Computed values

- O diffusion along the coincidence interface of Cu(111) with Ta-terminated trigonal Ta2N(0001), matched at 13:9 surface cells, rotated by 13.9°, Ta2N strained by -1.2% and -1.2%: RPBE (remark: the same calculation in r2SCAN missed its lab check; an idealized interface) segregation energy from its most stable site in bulk Cu (negative if bound) -2.57 eV
- intergranular diffusion of S in fcc Cu along the (321)[-111] symmetric tilt CSL boundary (Σ7): RPBE (remark: the same calculation in r2SCAN missed its lab check) segregation energy from its most stable site in bulk Cu (negative if bound) -0.91 eV
- Si diffusion along the coincidence-site-lattice interface between Cu(111) and N-terminated WC-structured TaN(0001), coincidence-site match of 4:3 surface cells, θ = 30°, TaN strain -0.6%, -0.6%: GGA-PBEsol (remark: the same calculation in r2SCAN missed its lab check; an idealized interface) segregation energy from its most stable site in bulk Cu (negative if bound) -0.52 eV
- migration of nitrogen in the plane of the coincidence interface between Cu(111) and the Ti-terminated (111) face of TiN, coincidence-site match of 4:3 surface cells, θ = 30°, TiN strain -2.4%, -2.4%: r²SCAN (remark: this method missed its lab check; an idealized interface) segregation energy from its most stable site in bulk Cu (negative if bound) -3.12 eV